PdTi3Si4 [Pm, No. 6], (001) plane strained biaxially by +2%, remaining dimensions unchanged / LAK / mean density of states in a window of roughly ±0.2 eV centred on E_F 0.581 states/eV per atom